Calculated properties

Task: estimate the PBEsol result for monoclinic Rb4AuICl2 in P2/m.
Answer: ΔE_f -1.41 eV per atom

Q: What does r2SCAN give for AgBa2ReO6 in Fm-3m?
A: The ΔE_f is -2.17 eV per atom.

Task: estimate the PBEsol result for hexagonal KCaCO3F in P-6m2.
Answer: ΔE_f -2.50 eV per atom

Q: What does PBEsol give for tetragonal WRuAg2 in I-4m2?
A: The ΔE_f is 0.54 eV per atom.

Q: What does MS0 give for cubic Hf4CB3 in Pm-3m?
A: The ΔE_f is -0.48 eV per atom.

Q: What does r2SCAN give for tetragonal CaPt3Ga4 in P4/mmm?
A: The ΔE_f is -0.79 eV per atom.

Task: estimate the r²SCAN+D3(BJ) result for tetragonal Mg2AuAlTe4 in I-42m (remark: doubtful: it includes the strain energy of another functional's geometry).
Answer: ΔE_f -0.66 eV per atom

Q: What does BEEF-vdW give for monoclinic Mo2SSe3 in C2/m?
A: The ΔE_f is -0.70 eV per atom.

Task: estimate the LAK result for MgCd3STe3 in Pm (remark: doubtful: it includes the strain energy of another functional's geometry).
Answer: ΔE_f -0.76 eV per atom

Q: What does SevenNet-l3i5 (machine-learned potential) give for trigonal SbGa3N3As in P3m1 (remark: doubtful: it relaxed to a cell whose proportions differ from the given one's by over 8%)?
A: The ΔE_f is 0.01 eV per atom.

Q: What does r²SCAN-L give for monoclinic W10AgAu in C2/m?
A: The ΔE_f is 0.38 eV per atom.

Task: estimate the rMS-RPBEl result for cubic LiTiRhPb in F-43m.
Answer: ΔE_f -0.45 eV per atom

Q: What does PET-OMAD-S (machine-learned potential) give for tetragonal In2GaAl2As5 in I-4m2?
A: The ΔE_f is -0.30 eV per atom.

Q: What does HSE06 give for rhombohedral GaAl2BAs4 in R3m?
A: The ΔE_f is -0.29 eV per atom.

Q: What does r2SCAN give for antiperovskite Ca3SnO in Pm-3m?
A: The ΔE_f is -1.81 eV per atom.

Task: estimate the vdW-DF-cx result for trigonal Ge5SnS5Te in P3m1 (remark: doubtful: it includes the strain energy of another functional's geometry).
Answer: ΔE_f -0.26 eV per atom

Q: What does PBEsol+D3(BJ) give for tetragonal Na2O (sodium oxide) in P4_2/mnm?
A: The ΔE_f is -1.33 eV per atom.
Experiment gives Na2O (anti-fluorite, Fm-3m) a formation enthalpy of -99.4 kcal/mol (298 K).

Q: What does HSE06 give for orthorhombic Sr3ZnCuO5 in Imm2?
A: The ΔE_f is -2.03 eV per atom.

Task: estimate the MACE-MPA-0 (machine-learned potential) result for tetragonal SrFePtP2 in I-4m2.
Answer: ΔE_f -0.77 eV per atom

Task: estimate the SCAN result for cubic BeMg3Te4 in P-43m (remark: doubtful: it includes the strain energy of another functional's geometry).
Answer: ΔE_f -0.82 eV per atom

Q: What does HSE06 give for tetragonal Ca3Cd2Al in P4/mmm (remark: doubtful: it includes the strain energy of another functional's geometry)?
A: The ΔE_f is -0.27 eV per atom.

Q: What does AM05 give for cubic LaCd2 in Fd-3m?
A: The ΔE_f is -0.35 eV per atom.

Task: estimate the HSE06 result for orthorhombic Mg3MoAs4 in Pmn2_1.
Answer: ΔE_f -0.25 eV per atom

Task: estimate the r2SCAN result for tetragonal AuCd2InS4 in I-42m.
Answer: ΔE_f -0.62 eV per atom

Task: estimate the LAK result for triclinic Mg2SnPbPAs3 in P1.
Answer: ΔE_f -0.32 eV per atom

Q: What does HSE06+D3(BJ) give for monoclinic LiSeS7 in Cm?
A: The ΔE_f is -0.17 eV per atom.

Task: estimate the N12 result for monoclinic Ge2Sn2S3Se in Cm.
Answer: ΔE_f -0.25 eV per atom

Task: estimate the LDA result for monoclinic KSeO2Br in P2_1/m (remark: doubtful: it includes the strain energy of another functional's geometry).
Answer: ΔE_f -1.34 eV per atom

Q: What does MACE-MPA-0+D3(BJ) (machine-learned potential) give for Ba3SiO5 in P-43m?
A: The ΔE_f is -3.04 eV per atom.

Q: What does PBEsol+D3(BJ) give for ZnCd5S2Te4 in P3m1 (remark: doubtful: it includes the strain energy of another functional's geometry)?
A: The ΔE_f is -0.36 eV per atom.

Task: estimate the r2SCAN result for trigonal SrGaAs in P3m1.
Answer: ΔE_f -0.84 eV per atom

Task: estimate the HSE06 result for MgCd5S4Te2 in P1.
Answer: ΔE_f -0.81 eV per atom